We ran LAK on r2SCAN geometries on a Zn atom (bonded to 4 O; 3.35 Å from the defect) at interstitial H (charge -1; as a hydroxyl; nearest metals Ga at 2.4 Å, Zn at 2.7 Å, Ga at 2.8 Å, Ga at 3.0 Å and Ga at 3.0 Å) in amorphous Ga-Zn oxide (Ga:Zn = 2:1) (remark: such values missed their lab check; a learned potential made the glass; metals trap two of the electrons; the sign means little, as η is near 1) and found that its ⁶⁷Zn quadrupolar coupling constant C_Q is 16.7 MHz.